Simulation summary

L12 ScPt₃(111) surface, slab: large by r²SCAN → adsorption energy of CO by r2SCAN -2.095 eV